DFT results

HSE06 on r²SCAN geometries predicts that an H atom (of a hydroxyl; nearest O at 1.027 and 1.44 Å; its O has In at 2.11 Å (which has 5 O), In at 2.25 Å (4 O), In at 2.46 Å (5 O)) at interstitial H (charge -1; as a hydroxyl; nearest metals In at 2.5 Å, In at 2.7 Å, In at 2.8 Å, In at 2.9 Å and In at 2.9 Å) in In2O3 in the amorphous state (remark: such values missed their lab check, which had only other elements; a learned potential made the glass; it may ionize in a larger cell; metals trap two of the electrons, and in HSE06 such forms are almost never as stable as charge +1; includes a lasting rearrangement of the glass) has a ²H quadrupole coupling constant C_Q of 0.140 MHz and a η (EFG) of 0.07.
HSE06 (relaxed in HSE06) gives F on O's site in amorphous InGaZnO4 of low density (5.24 g/cm³) (at an O site originally bonded to Ga at 1.86 Å, Ga at 1.88 Å, Zn at 2.04 Å) (remark: a learned potential made the glass; not checked against measurements; one site in one model; a lower form exists) a Fermi level, counted upwards from the conduction band minimum, at which the ion takes two electrons and parts into a neutral O vacancy and a distant ion (charge +1) of 0.59 eV.
LAK on r²SCAN geometries gives a Ga atom (bonded to 4 O; 3.23 Å from the defect) at interstitial H (charge -1; as H on metal; nearest metals In at 1.8 Å, Ga at 2.9 Å, Ga at 3.0 Å, Ga at 3.2 Å and Ga at 3.3 Å) in non-crystalline In-Ga oxide of metal composition In:Ga = 1:1 (remark: such values missed their lab check; a learned potential made the glass; usually not the lowest form at this charge) a ⁷¹Ga NMR quadrupolar coupling parameter C_Q of -16.7 MHz.
HSE06-D3(BJ)//r²SCAN+rVV10 predicts that the reaction H2O(g) → OH* + H* (dissociative adsorption; OH goes to the Al atom and H to the N atom) at two top atoms that face each other across a trough (bare Al and bare N) on clean (10-10) face of AlN (surface cell area 1.23 nm²) (remark: not checked against measurements) has a reaction energy ΔE, separated reactants → product of -2.79 eV.
r²SCAN+rVV10 gives the etch step (*Si)(*SiH)2Si• + ClF3(g) → (*Si)(*SiH)2SiF + ClF2(g) (the dangling bond taking F from ClF3) on H-terminated Si(110) (one H per surface Si atom) (1.25 nm² supercell) (remark: a structure isn't fully relaxed; other bonds change too) a ZPVE term in ΔEr (sep. reactants → sep. products) of -0.03 eV.
r²SCAN predicts that the lanthanum-sodium pair (La(Ca)–Na(Ca)) in cubic CaF2 (global-minimum configuration found for each charge state) (remark: not checked against measurements) has a (0/-) thermodynamic transition level above the valence band edge of 7.87 eV, a pressure derivative of the (0/-1) level position above the valence-band maximum of 31 meV/GPa and a shift per unit pressure of the (0/-1) trap depth measured from the conduction band edge, EC − ET of 36 meV/GPa.
r²SCAN+rVV10 gives a gain peak (mostly the O-H stretch of hydrogen-bonded OH bonded to Si; the higher in wavenumber of 2 such) in the infrared difference spectrum (after less before, reacting groups only, field normal to the surface, 20 cm-1 line width) of the step O-HfCl3* + glycol → O-HfCl2(OCH2CH2OH)* + HCl (earlier: HfCl4 binds at O-H and loses Cl as HCl) on (101)-oriented alpha-cristobalite SiO2 with 4.9 Q3 Si-OH surface sites per nm² (1.6 nm² supercell) (remark: such values missed their lab check in r2SCAN+rVV10; the product may have lower forms) an ω_harm of 3658 cm⁻¹.
ωB97M-V/C-PCM//B3LYP-D4 gives the aqueous cleavage of the Ge-O bond of Ge(GeH3)(OH)2-OGeH3 (a cluster model of germanium's native oxide) by water (microsolvated by 3 additional waters, in pure water, associative channel) (remark: this method missed its lab check; in ωB97M-V/SMD it lies below a neighboring minimum, so is no barrier from that side) a ΔG of TS2 vs. separated reactants (Ge–O cleavage, 25 °C) of 30.9 kJ mol⁻¹.